Calculated properties

ordered Ge0.625Si0.375 (R3m) (+2.25% uniaxial deformation along [0001], cell otherwise fixed) was studied in LAK, where its CBM effective mass equals 0.17 m0. CdAuAlO4 (R3m) was studied in WC, where its density of states N(E) averaged over approximately EF ± 0.2 eV equals 0.274 states/eV per atom. Within MS2, Ta2Si (ditantalum silicide) (I4/mcm) (remark: doubtful: it includes the strain energy of another functional's geometry) is found to have a formation energy of -0.48 eV per atom. In experiments on Ta2Si (I4/mcm), the formation enthalpy is -30 kcal/mol (298 K). A freestanding sheet of ordered In0.5Ga0.5S (uniaxial ΔL/L0 = -1.5% along the in-plane direction orthogonal to a shortest lattice vector) was studied in PBE0@PBE (remark: doubtful), where its IP equals 7.09 eV. Within CHGNet 0.3.0 (machine-learned potential), CoNiGe2 (Pmc2_1) (-1% (100) biaxial strain) is found to have a cell volume per atom of 13.4 Å³ per atom. Within DFT-PBEsol, KTlCl2 (P-3m1) (constrained to the KTlBr2 lattice) is found to have a minimum optical phonon frequency ω_min at the Γ point (imaginary modes negative) of 17.43 cm-1. Within r2SCAN+rVV10, HfZrMn4 (P63mc) (spins ferromagnetic) (remark: doubtful: it includes the strain energy of another functional's geometry) is found to have a formation energy of -0.02 eV per atom. ordered MoSTe0.5Se0.5 (P3m1) (+1% uniaxial deformation along [11-20], cell otherwise fixed) was studied in rev-vdW-DF2, where its average nearest-neighbor distance equals 2.492 Å, its d_min(Te–first shell) equals 2.713 Å and its longest center-to-vertex distance in the Te coordination polyhedron equals 2.720 Å. NaCl-type scandium monocarbide was studied in SevenNet-l3i5 (machine-learned potential), where its cell volume per atom equals 12.8 Å³ per atom. Within MACE-MPA-0+D3(BJ) (machine-learned potential), Ga4AlN5 (I-4m2) is found to have a formation energy of -0.81 eV per atom. ZnIn2SnO6 (P-6m2) was studied in DFT (r2SCAN), where its cell volume per atom equals 12.8 Å³ per atom. rhombohedral tungsten disulfide (ε_biax = +2% in the (10-10) plane, all other strains zero) was studied in GW (G₀W₀@PBE), where its theoretical band-gap energy equals 1.49 eV. In the lab, unstrained WS2 (3R, R3m) shows an optical gap of 2.07 eV.